Simulation summary

## MnBe5 [F-43m]
r²SCAN results
calculated VBM–CBM gap: 0.00 eV

## CuCr3O8 [C2/m]
r²SCAN results
volume per atom: 11.7 A^3/atom

## EuPd [Cmcm]
r²SCAN results
volume per atom: 24.8 A^3/atom

## RbMnN2 [Fd-3m]
r2SCAN+rVV10 results
magnetic moment: 0.00 μB per atom

## NiFeO2F [P-1], start: HSE06
spin-polarised G0W0 from HSE06 (with PBE+U's spin-orbit coupling added) results
G0W0(HSE06) quasiparticle gap including SOC: 3.69 eV
conduction-band-edge exchange splitting ΔEex (G₀W₀/HSE06 + SOC): 1.93 eV
energy of the lowest unoccupied d state above the CBM (G0W0 on HSE06, with SOC): 0.00 eV

## Ag2RuTaO6 [R-3]
r²SCAN results
volume per atom: 11.6 A^3/atom

## Cs2Pt4Cd3 [Ibam]
r²SCAN results
crystallographic density Dx: 9.29 g cm⁻³
energy relative to competing phases: 300 meV atom⁻¹
cohesive energy Ec: 3.06 eV/atom
D(EF): 0.25 per eV per atom

## NaHgCl3 [Pnma]
r2SCAN+rVV10 results
ΔEf: -1.34 eV/atom